Simulation summary

1. Rb4PdSi2O7 (space group #2): r2SCAN energy above hull (E_hull) 0.0 meV/atom, cohesive energy 4.83 eV per atom, mass density 3.87 g/cm³
2. AgPu2F8 (space group #2): r2SCAN+U formation energy -3.52 eV per atom
3. Ra2CuWO6 (space group #139): r2SCAN+U total magnetic moment per atom 0.00 μB per atom
4. C7H8O9PbS (space group P-1): r2SCAN+rVV10 energy above hull (E_hull) 122 meV/atom, cohesive energy 4.85 eV per atom, mass density 3.10 g/cm³, formation energy per atom including spin-orbit coupling -0.815 eV per atom